Calculated properties

crystal & symmetry & case & experiment & functional & remark & result \\
\hline
InGaS3 & R32 & neutral Ga-on-In antisite defect (Ga_{In}), 30-atom cell, from the pure elements & - & PET-OMat-S+D3(BJ) (machine-learned potential) & - & formation enthalpy 0.12 eV \\
SnSi4C5 & Cm & neutral Si vacancy (site 3 of 4), 30-atom cell & - & r2SCAN & - & calculated HOMO-LUMO gap 0.000 eV \\
galena (PbS) & Fm-3m & (110) surface, 8.3 Å film & PbS (Fm-3m): electron affinity = 4.6 eV (300 K) & PBEsol & - & electron affinity (EA) 3.39 eV \\
3C-SiC & F-43m & (110)-oriented surface, 9.3 Å film, hydrogen-capped & - & PBE & - & nucleus-to-nucleus film thickness excluding hydrogen atoms 7.711 Å; minimum pair distance r_min (H atoms omitted) 1.874 Å \\
SnCdTe2 & R-3m & (11-20)-oriented surface, 6.5 Å film & - & PBEsol & - & specific surface energy 0.45 J/m2 \\
BaPSe3 & P21/c & (010) surface, 12.2 Å film & - & PW91 & - & E_vac − EF 4.44 eV \\
MoSTe & R3m & 2D slab, 3 layers & - & RPBE & doubtful & E_vac − EF 3.23 eV \\
NbP & I4_1md & (110)-oriented surface, 4.7 Å film & - & PW91 & - & E_vac − EF 4.64 eV \\
NaCl-type ScAs & - & neutral missing As atom (V_{As}), 32-atom cell & - & PBEsol & - & DOS near EF (about ±0.4 eV) 0.259 states/eV per atom \\
defect chalcopyrite HgGa2Se4 & I-4 & neutral Hg-on-Ga antisite defect (Hg_{Ga}) (site 1 of 2), 35-atom cell & - & r2SCAN & - & average nearest-neighbor outward relaxation at the defect site 0.218 Å; largest displacement of a host atom 0.235 Å \\
PtSSe & P21/m & sheet, 1 layer & - & rev-vdW-DF2 & - & ionization potential (IP) 5.97 eV \\
MnNiF4 & Cmmm & neutral missing F atom (V_{F}) (next to 1 Mn and 2 Ni), 24-atom cell & - & HSE06 & - & calculated largest gap near EF 1.815 eV; calculated HOMO-LUMO gap 1.815 eV; total spin moment per cell 13 Bohr magnetons; largest local spin magnetic moment μ_spin 4.196 Bohr magnetons \\